DFT results

Calculations on L12 TiPd3 in No. 221 with DFT (r2SCAN) yield a bulk modulus K of 199 GPa. Calculations on BaZn2Si2O7 in No. 63 with DFT (r2SCAN) yield a bulk modulus K of 97 GPa. Calculations on Ti4ZnN2 in No. 63 with DFT (r2SCAN) yield a bulk modulus K of 193 GPa. With DFT (r2SCAN), we obtain for Mg6Ir2Pd in No. 164 a bulk modulus K of 93 GPa. With DFT (r2SCAN), we obtain for Ca2RuSn2 in No. 12 a bulk modulus K of 59 GPa. With r2SCAN+rVV10, we obtain for La6P2Te3S in No. 12 a bulk modulus K of 69 GPa. Calculations on CaCu3Ir4O12 in No. 204 with DFT (r2SCAN) yield a bulk modulus K of 242 GPa. Calculations on ErNiSi3 in No. 65 with DFT (r2SCAN) yield a bulk modulus K of 132 GPa.